At the r²SCAN+SOC level, a vanadium dopant on a Ti site in Al9NbTi2 (space group I4/mmm, tetragonal) (1 in every 8 substituted) shows an average DOS within approximately ±0.4 eV of the Fermi level of 0.325 states/eV per atom.
At the HSE06 level, Si3Sn (space group P3m1, trigonal) shows an average DOS within approximately ±0.4 eV of the Fermi level of 0.038 states/eV per atom.
At the HSE06 level, the neutral La vacancy (next to 3 P and 3 S) in La8P4S3 (space group C2/m, monoclinic) (30-atom supercell) shows an average DOS within approximately ±0.4 eV of the Fermi level of 0.379 states/eV per atom.
According to r²SCAN, Nb4PtRh11 (space group I4/mmm, tetragonal) (remark: doubtful: the average over energy may be far from the value at the Fermi level itself, and can even change the other way) has an average DOS within approximately ±0.4 eV of the Fermi level of 0.576 states/eV per atom.
At the HSE06 level, a neutral B interstitial in D019 Co3Pt (space group P63/mmc) (24-atom cell) (remark: doubtful: the cells may be in different spin or electronic states, so their differences needn't come from the stated change) shows an average DOS within approximately ±0.4 eV of the Fermi level of 0.299 states/eV per atom, a degree of spin polarisation around EF of -37.20 %, a net spin magnetisation per cell of 36.8 μ_B and a maximum site-projected spin moment of 2.187 μ_B.
At the HSE06 level, a Si dopant on a C site (next to 3 Ta and 3 V) in C2NbTaV (space group R3m, rhombohedral) (1 in every 14 substituted) shows an average DOS within approximately ±0.4 eV of the Fermi level of 0.282 states/eV per atom.
At the r²SCAN level, Pd2AgSe4 (space group I41/amd) shows an average DOS within approximately ±0.4 eV of the Fermi level of 0.477 states/eV per atom.
At the r²SCAN+SOC level, neutral antisite Sn on the Ag sublattice in Ag2MgSn (space group P4/mmm, tetragonal) (32-atom supercell) shows an average DOS within approximately ±0.4 eV of the Fermi level of 0.305 states/eV per atom.
According to r²SCAN+SOC, the neutral In vacancy (site 2 of 4) in CaIn9La2 (space group P4/mmm, tetragonal) (24-atom supercell) has an average DOS within approximately ±0.4 eV of the Fermi level of 0.528 states/eV per atom.
At the HSE06+D3(BJ) level, a Pb dopant on a Ta site in 2H-S2Ta (1 in every 8 substituted) (remark: doubtful: the cells may differ in a second way, such as a distortion that only some of them made, so their differences needn't come from the stated change) shows an average DOS within approximately ±0.4 eV of the Fermi level of 0.380 states/eV per atom.
According to r²SCAN, an Au dopant on a Cu site (site 1 of 3) in Cu9Mg2Y (space group R-3m, rhombohedral) (3.7% Au substitution) has an average DOS within approximately ±0.4 eV of the Fermi level of 0.410 states/eV per atom.
According to r²SCAN, a La dopant on a Ba site in Ba2Ir3O9 (space group I23, cubic) (1 in every 4 substituted) has an average DOS within approximately ±0.4 eV of the Fermi level of 0.547 states/eV per atom.
At the r²SCAN level, the neutral Sc vacancy (site 2 of 3) in MoN4Sc3 (space group P2/c, monoclinic) (32-atom supercell) shows an average DOS within approximately ±0.4 eV of the Fermi level of 0.207 states/eV per atom.
According to optB88-vdW, S5SeTa2W (space group Cm, monoclinic) has an average DOS within approximately ±0.4 eV of the Fermi level of 0.556 states/eV per atom.
At the r²SCAN+rVV10+SOC level, the neutral Ga vacancy (site 2 of 4) in AgGa9Y2 (space group P4/mmm, tetragonal) (24-atom supercell) shows an average DOS within approximately ±0.4 eV of the Fermi level of 0.350 states/eV per atom.
According to r²SCAN, a Si dopant on an Al site in Al2Au8Mg (space group P-1, triclinic) (1 in every 6 substituted) has an average DOS within approximately ±0.4 eV of the Fermi level of 0.231 states/eV per atom.
According to HSE06, Al3Sc2Zn (space group R-3m, rhombohedral) has an average DOS within approximately ±0.4 eV of the Fermi level of 0.541 states/eV per atom.
At the LDA level, AlB10Ta4 (space group P6/mmm, hexagonal) shows an average DOS within approximately ±0.4 eV of the Fermi level of 0.259 states/eV per atom.
At the r²SCAN level, a neutral Ag vacancy (site 2 of 7) in AuAg12Sn3 (space group Amm2) (32-atom cell) shows an average DOS within approximately ±0.4 eV of the Fermi level of 0.292 states/eV per atom.
At the r²SCAN+rVV10 level, LaCoIr (space group Imma) shows an average DOS within approximately ±0.4 eV of the Fermi level of 1.071 states/eV per atom.
According to HSE06+D3(BJ), an Y dopant on a Hf site (next to 3 Se and 3 Te) in Hf2SeTe5Zr (space group P3m1, trigonal) (25% Y substitution) has an average DOS within approximately ±0.4 eV of the Fermi level of 0.209 states/eV per atom.
According to r²SCAN, neutral antisite Au on the Y sublattice in Al4AuPt3Y2 (space group P-4m2, tetragonal) (30-atom supercell) has an average DOS within approximately ±0.4 eV of the Fermi level of 0.499 states/eV per atom.
According to TM, Al4CuNi2 (space group R3m, rhombohedral) has an average DOS within approximately ±0.4 eV of the Fermi level of 0.483 states/eV per atom.
At the r²SCAN+SOC level, a Ge dopant on a Si site (6-fold site) in Sc3Si5 (space group P31m, trigonal) (1 in every 15 substituted) shows an average DOS within approximately ±0.4 eV of the Fermi level of 0.357 states/eV per atom.
At the GGA-PBEsol level, the neutral Rh vacancy (site 3 of 3) in IrRh2W (space group Amm2, orthorhombic) (32-atom supercell) shows an average DOS within approximately ±0.4 eV of the Fermi level of 0.630 states/eV per atom.
At the r²SCAN level, a neutral Rh vacancy in ZrIrRhIn (space group I-4m2) (32-atom cell) shows an average DOS within approximately ±0.4 eV of the Fermi level of 0.345 states/eV per atom.
According to r²SCAN, the neutral Zn vacancy (site 2 of 2) in AgCuZn2 (space group I-4m2, tetragonal) (36-atom supercell) has an average DOS within approximately ±0.4 eV of the Fermi level of 0.241 states/eV per atom.
According to HSE06, a Zn dopant on a Fe site (site 2 of 3) in Co3Fe6Ni2Pt (space group P4/mmm, tetragonal) (16.7% Zn substitution) has an average DOS within approximately ±0.4 eV of the Fermi level of 0.303 states/eV per atom, a degree of spin polarisation around EF of -28.33 %, a net spin magnetisation per cell of 23.26 μ_B and a maximum site-projected spin moment of 3.496 μ_B.
At the HSE06 level, MnSe8Sn2V (space group P-1, triclinic) (remark: not the ground state) shows an average DOS within approximately ±0.4 eV of the Fermi level of 0.350 states/eV per atom, a degree of spin polarisation around EF of 45.20 % and a maximum site-projected spin moment of 3.833 μ_B.
At the LDA level, Se2Te2Ti3 (space group Pm, monoclinic) shows an average DOS within approximately ±0.4 eV of the Fermi level of 0.688 states/eV per atom.
At the r²SCAN level, Nb3Ru12Ta (space group Im-3m, cubic) shows an average DOS within approximately ±0.4 eV of the Fermi level of 1.055 states/eV per atom and an alloy formation enthalpy from the Pm-3m parent compounds NbRu3 and TaRu3 of -0.532 meV/atom.
According to rev-vdW-DF2, Hf2PtS2Te4 (space group Cm, monoclinic) has an average DOS within approximately ±0.4 eV of the Fermi level of 0.283 states/eV per atom.